Relaxed structures from a DFT study of interstitial Cu at the Al core of the 30° Shockley partial in AlAs (F-43m)

They can include metastable forms and reference structures, such as a clean host or a free molecule. Learned potentials proposed many of the starting structures, and made any amorphous part.

The defect in the perfect supercell (Al288As288Cu, charge +1), relaxed in r2SCAN:
577
Lattice="20.8685 -19.675 0 20.8685 19.675 0 0 0 16.0646" pbc="T T T"
As 20.87 -17.215 0
Al 23.189 -16.396 0
As 16.231 -13.936 0
As 23.187 -13.937 0
Al 18.55 -13.117 0
Al 25.505 -13.118 0
As 11.594 -10.658 0
As 18.55 -10.659 0
As 25.504 -10.658 0
Al 13.913 -9.838 0
Al 20.868 -9.839 0
Al 27.819 -9.838 0.001
As 13.913 -7.379 0
As 20.867 -7.38 0
As 27.82 -7.378 0
Al 9.278 -6.559 0
Al 16.231 -6.561 0
Al 23.184 -6.559 0
Al 30.13 -6.55 0.001
As 9.276 -4.1 0
As 16.231 -4.101 0
As 23.185 -4.099 0
As 30.137 -4.095 0
As 37.098 -4.086 -0.002
Al 4.643 -3.278 0
Al 11.595 -3.282 0
Al 18.549 -3.282 0
Al 25.501 -3.278 0.001
Al 32.45 -3.27 0
As 4.639 -0.82 0
As 11.594 -0.821 0
As 18.549 -0.821 0
As 25.503 -0.819 0
As 32.46 -0.815 0
As 39.419 -0.816 0
Al 0.004 0.003 0.001
Al 6.959 -0.001 0
Al 13.912 -0.006 0
Al 20.867 -0.003 0
Al 27.82 0.003 0
Al 34.779 0.006 0.001
As 6.956 2.458 0
As 13.912 2.457 0
As 20.868 2.458 0
As 27.823 2.461 0
As 34.78 2.462 0
Al 9.274 3.275 0.001
Al 16.231 3.267 0.001
Al 23.187 3.277 0
Al 30.141 3.281 0
Al 37.1 3.281 0
As 9.272 5.737 0
As 16.236 5.735 0.009
As 23.188 5.738 0.001
As 30.143 5.739 0
Al 11.588 6.55 0.006
Al 18.558 6.551 0
Al 25.508 6.558 0
Al 32.462 6.559 0
As 11.58 9.014 -0.001
As 18.555 9.014 0.01
As 25.508 9.017 0
Al 13.891 9.813 0.031
Al 20.88 9.833 0
Al 27.828 9.838 0
As 13.891 12.312 0.035
As 20.874 12.294 0.009
As 27.826 12.297 0
Al 16.247 13.144 0.03
Al 23.199 13.12 0.001
As 23.189 15.577 0.001
Al 18.555 16.405 0.006
Al 19.711 -16.395 2.008
As 19.71 -13.937 2.008
As 26.664 -13.938 2.008
Al 15.072 -13.116 2.008
Al 22.028 -13.117 2.008
As 15.072 -10.658 2.008
As 22.027 -10.658 2.008
As 28.98 -10.659 2.009
Al 10.436 -9.838 2.008
Al 17.391 -9.839 2.008
Al 24.344 -9.838 2.008
As 10.435 -7.379 2.008
As 17.39 -7.38 2.008
As 24.344 -7.379 2.008
As 31.288 -7.381 2.008
Al 12.754 -6.56 2.008
Al 19.708 -6.56 2.008
Al 26.659 -6.556 2.009
As 5.799 -4.099 2.008
As 12.754 -4.101 2.008
As 19.708 -4.1 2.008
As 26.662 -4.098 2.008
As 33.62 -4.084 2.008
Al 8.119 -3.28 2.008
Al 15.072 -3.283 2.008
Al 22.025 -3.28 2.008
Al 28.976 -3.274 2.01
Al 35.942 -3.269 2.015
As 1.161 -0.818 2.008
As 8.117 -0.821 2.008
As 15.072 -0.822 2.008
As 22.026 -0.82 2.008
As 28.981 -0.817 2.008
As 35.94 -0.815 2.008
Al 3.482 0.001 2.008
Al 10.435 -0.004 2.008
Al 17.39 -0.005 2.008
Al 24.344 0 2.008
Al 31.298 0.005 2.009
Al 38.26 0.005 2.009
As 3.479 2.459 2.008
As 10.434 2.457 2.008
As 17.391 2.457 2.009
As 24.345 2.459 2.008
As 31.302 2.462 2.008
As 38.259 2.461 2.008
Al 5.798 3.278 2.009
Al 12.751 3.273 2.009
Al 19.71 3.275 2.008
Al 26.664 3.28 2.008
Al 33.62 3.282 2.008
As 12.75 5.735 2.01
As 19.71 5.737 2.009
As 26.665 5.739 2.008
As 33.621 5.739 2.008
Al 8.112 6.556 2.01
Al 15.066 6.55 2.014
Al 22.031 6.556 2.009
Al 28.984 6.559 2.008
As 15.077 9.014 2.017
As 22.03 9.017 2.01
As 28.985 9.018 2.008
Al 10.426 9.833 2.015
Al 17.395 9.835 2.015
Al 24.351 9.837 2.008
As 17.396 12.294 2.016
As 24.349 12.296 2.01
Al 19.715 13.125 2.014
Al 26.67 13.117 2.008
As 19.711 15.58 2.01
Al 22.034 16.4 2.009
Al 33.578 -6.527 2.075
As 20.87 -17.215 4.016
Al 23.189 -16.395 4.016
As 16.231 -13.936 4.016
As 23.187 -13.937 4.016
Al 18.55 -13.117 4.016
Al 25.505 -13.118 4.016
As 11.594 -10.658 4.016
As 18.55 -10.658 4.016
As 25.504 -10.658 4.016
Al 13.913 -9.838 4.016
Al 20.868 -9.838 4.016
Al 27.819 -9.838 4.017
As 13.913 -7.38 4.016
As 20.868 -7.379 4.016
As 27.819 -7.379 4.017
Al 9.278 -6.559 4.016
Al 16.231 -6.561 4.016
Al 23.184 -6.558 4.016
Al 30.131 -6.553 4.022
As 9.276 -4.1 4.016
As 16.231 -4.101 4.016
As 23.185 -4.099 4.016
As 30.139 -4.096 4.017
As 37.101 -4.094 4.018
Al 4.642 -3.278 4.016
Al 11.595 -3.282 4.016
Al 18.549 -3.282 4.016
Al 25.501 -3.278 4.017
Al 32.453 -3.269 4.022
As 4.639 -0.82 4.016
As 11.594 -0.822 4.016
As 18.549 -0.822 4.016
As 25.504 -0.819 4.016
As 32.46 -0.814 4.016
As 39.42 -0.816 4.016
Al 0.003 0.003 4.016
Al 6.958 -0.002 4.016
Al 13.912 -0.004 4.016
Al 20.867 -0.002 4.016
Al 27.821 0.003 4.016
Al 34.779 0.006 4.017
As 6.957 2.458 4.016
As 13.912 2.457 4.016
As 20.868 2.458 4.016
As 27.823 2.461 4.016
As 34.781 2.462 4.016
Al 9.274 3.276 4.016
Al 16.23 3.274 4.017
Al 23.187 3.278 4.016
Al 30.141 3.281 4.016
Al 37.1 3.281 4.016
As 9.273 5.736 4.016
As 16.231 5.736 4.017
As 23.187 5.738 4.016
As 30.143 5.739 4.016
Al 11.589 6.553 4.019
Al 18.55 6.555 4.016
Al 25.507 6.558 4.016
Al 32.462 6.559 4.016
As 11.59 9.015 4.018
As 18.552 9.016 4.018
As 25.507 9.018 4.016
Al 13.905 9.832 4.021
Al 20.873 9.838 4.017
Al 27.827 9.838 4.016
As 13.918 12.294 4.024
As 20.871 12.297 4.017
As 27.826 12.297 4.016
Al 16.234 13.127 4.021
Al 23.192 13.119 4.017
As 23.189 15.577 4.016
Al 18.553 16.403 4.019
Al 19.711 -16.394 6.024
As 19.71 -13.937 6.024
As 26.664 -13.938 6.024
Al 15.072 -13.116 6.024
Al 22.028 -13.117 6.024
As 15.072 -10.658 6.024
As 22.027 -10.658 6.024
As 28.981 -10.659 6.024
Al 10.436 -9.838 6.024
Al 17.391 -9.839 6.024
Al 24.344 -9.838 6.024
Al 31.295 -9.838 6.024
As 10.436 -7.379 6.024
As 17.391 -7.38 6.024
As 24.344 -7.379 6.024
As 31.299 -7.378 6.025
Al 12.755 -6.56 6.024
Al 19.708 -6.56 6.024
Al 26.659 -6.556 6.025
Al 33.612 -6.551 6.026
As 5.799 -4.099 6.024
As 12.754 -4.101 6.024
As 19.708 -4.101 6.024
As 26.662 -4.098 6.024
As 33.62 -4.095 6.024
Al 8.118 -3.28 6.024
Al 15.072 -3.282 6.024
Al 22.025 -3.28 6.024
Al 28.977 -3.275 6.025
Al 35.938 -3.271 6.024
As 1.161 -0.818 6.024
As 8.117 -0.821 6.024
As 15.072 -0.822 6.024
As 22.026 -0.82 6.024
As 28.981 -0.817 6.024
As 35.94 -0.816 6.024
Al 3.481 0.001 6.024
Al 10.435 -0.003 6.024
Al 17.39 -0.004 6.024
Al 24.344 0 6.024
Al 31.298 0.005 6.025
Al 38.26 0.005 6.024
As 3.479 2.459 6.024
As 10.434 2.457 6.024
As 17.39 2.457 6.024
As 24.345 2.46 6.024
As 31.302 2.462 6.024
As 38.26 2.461 6.024
Al 5.797 3.278 6.024
Al 12.752 3.274 6.024
Al 19.709 3.276 6.024
Al 26.664 3.28 6.024
Al 33.62 3.282 6.024
As 12.752 5.736 6.024
As 19.709 5.737 6.023
As 26.665 5.739 6.024
As 33.621 5.739 6.024
Al 8.113 6.556 6.024
Al 15.069 6.554 6.024
Al 22.029 6.557 6.024
Al 28.984 6.559 6.024
As 15.072 9.016 6.023
As 22.03 9.018 6.024
As 28.985 9.018 6.024
Al 17.391 9.838 6.023
Al 24.35 9.838 6.024
As 17.393 12.297 6.023
As 24.349 12.297 6.024
Al 19.713 13.121 6.024
Al 26.669 13.117 6.024
As 19.712 15.578 6.024
Al 22.032 16.399 6.024
As 20.87 -17.215 8.032
Al 23.189 -16.395 8.032
As 16.231 -13.936 8.032
As 23.187 -13.937 8.032
Al 18.55 -13.117 8.032
Al 25.505 -13.118 8.032
As 11.594 -10.658 8.032
As 18.55 -10.658 8.032
As 25.504 -10.658 8.032
Al 13.913 -9.838 8.032
Al 20.868 -9.838 8.032
Al 27.82 -9.838 8.031
As 13.913 -7.38 8.032
As 20.868 -7.379 8.032
As 27.82 -7.379 8.033
Al 9.278 -6.559 8.032
Al 16.231 -6.561 8.032
Al 23.184 -6.558 8.032
Al 30.133 -6.553 8.028
As 9.276 -4.1 8.032
As 16.231 -4.101 8.032
As 23.185 -4.099 8.032
As 30.14 -4.096 8.033
As 37.101 -4.094 8.03
Al 4.642 -3.278 8.032
Al 11.595 -3.282 8.032
Al 18.549 -3.282 8.032
Al 25.501 -3.278 8.032
Al 32.454 -3.27 8.027
As 4.639 -0.82 8.032
As 11.594 -0.822 8.032
As 18.549 -0.822 8.032
As 25.504 -0.819 8.032
As 32.461 -0.815 8.033
As 39.42 -0.816 8.032
Al 0.003 0.003 8.031
Al 6.958 -0.002 8.032
Al 13.912 -0.005 8.032
Al 20.867 -0.002 8.032
Al 27.82 0.003 8.032
Al 34.779 0.005 8.031
As 6.957 2.458 8.032
As 13.912 2.457 8.031
As 20.868 2.458 8.031
As 27.823 2.461 8.032
As 34.781 2.462 8.032
Al 9.274 3.276 8.031
Al 16.23 3.273 8.03
Al 23.187 3.278 8.032
Al 30.141 3.281 8.032
Al 37.1 3.281 8.032
As 9.273 5.736 8.032
As 16.232 5.736 8.03
As 23.188 5.738 8.031
As 30.143 5.739 8.032
Al 11.589 6.553 8.029
Al 18.551 6.555 8.03
Al 25.507 6.558 8.032
Al 32.462 6.559 8.032
As 11.59 9.015 8.03
As 18.553 9.016 8.028
As 25.508 9.018 8.031
Al 13.905 9.832 8.025
Al 20.873 9.838 8.03
Al 27.827 9.838 8.032
As 13.918 12.294 8.027
As 20.872 12.297 8.03
As 27.826 12.297 8.032
Al 16.234 13.127 8.025
Al 23.193 13.119 8.031
As 23.19 15.577 8.031
Al 18.554 16.403 8.029
Al 19.711 -16.395 10.04
As 19.71 -13.937 10.04
As 26.664 -13.938 10.04
Al 15.072 -13.116 10.04
Al 22.028 -13.117 10.04
As 15.072 -10.658 10.04
As 22.027 -10.658 10.04
As 28.98 -10.659 10.04
Al 10.436 -9.838 10.04
Al 17.391 -9.839 10.04
Al 24.344 -9.838 10.04
As 10.435 -7.379 10.04
As 17.39 -7.38 10.04
As 24.344 -7.379 10.04
As 31.29 -7.381 10.042
Al 12.755 -6.56 10.04
Al 19.708 -6.56 10.04
Al 26.659 -6.556 10.04
Al 33.583 -6.531 9.983
As 5.799 -4.099 10.04
As 12.754 -4.101 10.04
As 19.708 -4.101 10.04
As 26.662 -4.098 10.04
As 33.62 -4.086 10.042
Al 8.119 -3.28 10.04
Al 15.072 -3.283 10.04
Al 22.025 -3.28 10.04
Al 28.977 -3.274 10.039
Al 35.942 -3.269 10.033
As 1.161 -0.818 10.04
As 8.117 -0.821 10.04
As 15.072 -0.822 10.04
As 22.026 -0.82 10.04
As 28.981 -0.817 10.04
As 35.94 -0.815 10.04
Al 3.482 0.001 10.04
Al 10.435 -0.004 10.04
Al 17.39 -0.005 10.04
Al 24.344 0 10.04
Al 31.298 0.005 10.04
Al 38.261 0.005 10.039
As 3.479 2.459 10.04
As 10.434 2.457 10.04
As 17.391 2.457 10.038
As 24.345 2.459 10.04
As 31.301 2.462 10.04
As 38.259 2.461 10.04
Al 5.798 3.278 10.04
Al 12.752 3.272 10.038
Al 19.71 3.275 10.04
Al 26.664 3.28 10.04
Al 33.62 3.282 10.04
As 12.75 5.735 10.037
As 19.711 5.736 10.037
As 26.665 5.739 10.04
As 33.621 5.739 10.04
Al 15.067 6.548 10.033
Al 8.112 6.555 10.039
Al 22.031 6.556 10.04
Al 28.984 6.559 10.04
As 15.079 9.012 10.027
As 22.031 9.017 10.037
As 28.985 9.018 10.04
Al 10.426 9.832 10.033
Al 17.395 9.835 10.031
Al 24.352 9.837 10.039
As 17.398 12.293 10.027
As 24.349 12.296 10.038
Al 19.718 13.125 10.033
Al 26.67 13.117 10.04
As 19.712 15.58 10.037
Al 22.034 16.4 10.039
As 20.87 -17.215 12.048
Al 23.189 -16.395 12.048
As 16.231 -13.936 12.048
As 23.187 -13.937 12.048
Al 18.55 -13.117 12.048
Al 25.505 -13.118 12.048
As 11.594 -10.658 12.048
As 18.55 -10.659 12.048
As 25.504 -10.658 12.048
Al 13.913 -9.838 12.048
Al 20.868 -9.839 12.048
Al 27.819 -9.838 12.047
As 13.913 -7.379 12.048
As 20.867 -7.38 12.048
As 27.82 -7.378 12.049
Al 9.278 -6.559 12.048
Al 16.231 -6.561 12.048
Al 23.184 -6.559 12.048
Al 30.131 -6.55 12.048
As 9.276 -4.1 12.048
As 16.231 -4.101 12.048
As 23.185 -4.099 12.048
As 30.138 -4.095 12.049
As 37.098 -4.085 12.049
Al 4.643 -3.278 12.048
Al 11.595 -3.282 12.048
Al 18.549 -3.282 12.048
Al 25.501 -3.278 12.048
Al 32.45 -3.27 12.048
As 4.639 -0.82 12.048
As 11.594 -0.821 12.048
As 18.549 -0.822 12.048
As 25.503 -0.819 12.048
As 32.46 -0.815 12.048
As 39.419 -0.816 12.048
Al 0.004 0.003 12.047
Al 6.959 -0.002 12.048
Al 13.913 -0.006 12.048
Al 20.867 -0.003 12.048
Al 27.82 0.003 12.048
Al 34.779 0.006 12.047
As 6.956 2.458 12.048
As 13.912 2.457 12.047
As 20.869 2.458 12.048
As 27.823 2.461 12.048
As 34.78 2.462 12.048
Al 9.274 3.275 12.047
Al 16.232 3.267 12.046
Al 23.187 3.277 12.048
Al 30.141 3.281 12.048
Al 37.1 3.281 12.048
As 9.272 5.736 12.048
As 16.236 5.735 12.039
As 23.188 5.738 12.048
As 30.143 5.739 12.048
Al 18.558 6.549 12.047
Al 11.588 6.55 12.041
Al 25.508 6.558 12.048
Al 32.462 6.559 12.048
As 11.58 9.014 12.049
As 18.558 9.013 12.034
As 25.508 9.018 12.048
Al 13.892 9.809 12.011
Al 20.881 9.833 12.047
Al 27.828 9.838 12.048
As 13.898 12.307 12.02
As 20.875 12.294 12.039
As 27.826 12.297 12.048
Al 16.251 13.145 12.011
Al 23.2 13.12 12.046
As 23.189 15.577 12.047
Al 18.556 16.405 12.041
Al 19.711 -16.395 14.056
As 19.71 -13.937 14.057
As 26.664 -13.938 14.056
Al 15.072 -13.116 14.056
Al 22.028 -13.117 14.056
As 15.072 -10.658 14.056
As 22.027 -10.658 14.056
As 28.978 -10.659 14.056
Al 10.436 -9.838 14.056
Al 17.391 -9.839 14.056
Al 24.344 -9.838 14.056
Al 31.289 -9.84 14.056
As 10.435 -7.379 14.056
As 17.39 -7.38 14.056
As 24.344 -7.379 14.056
As 31.29 -7.382 14.057
Al 12.754 -6.56 14.056
Al 19.708 -6.56 14.056
Al 26.659 -6.556 14.057
Al 33.583 -6.532 14.057
As 5.799 -4.099 14.056
As 12.754 -4.101 14.056
As 19.708 -4.1 14.056
As 26.661 -4.098 14.057
As 33.621 -4.086 14.057
Al 8.119 -3.28 14.056
Al 15.072 -3.283 14.056
Al 22.025 -3.28 14.056
Al 28.975 -3.273 14.057
Al 35.938 -3.265 14.057
As 1.161 -0.817 14.056
As 8.117 -0.821 14.056
As 15.072 -0.822 14.056
As 22.026 -0.82 14.056
As 28.981 -0.817 14.056
As 35.94 -0.813 14.056
Al 3.482 0.001 14.056
Al 10.435 -0.004 14.056
Al 17.39 -0.005 14.056
Al 24.344 0 14.056
Al 31.298 0.005 14.056
Al 38.261 0.005 14.056
As 3.479 2.46 14.056
As 10.433 2.457 14.056
As 17.391 2.457 14.056
As 24.346 2.459 14.056
As 31.301 2.462 14.056
As 38.26 2.461 14.056
Al 5.798 3.278 14.057
Al 12.751 3.267 14.056
Al 19.711 3.273 14.056
Al 26.664 3.28 14.056
Al 33.62 3.281 14.056
As 12.742 5.735 14.056
As 19.712 5.736 14.056
As 26.665 5.739 14.056
As 33.621 5.739 14.056
Al 15.071 6.484 14.057
Al 8.113 6.555 14.056
Al 22.033 6.554 14.056
Al 28.985 6.559 14.056
As 15.073 8.987 14.053
As 22.032 9.015 14.056
As 28.985 9.018 14.056
Al 17.432 9.809 14.053
Al 24.353 9.837 14.056
Cu 15.066 11.485 14.07
As 17.422 12.307 14.052
As 24.349 12.297 14.056
Al 19.782 13.144 14.057
Al 26.671 13.117 14.056
As 19.709 15.588 14.056
Al 22.039 16.402 14.056
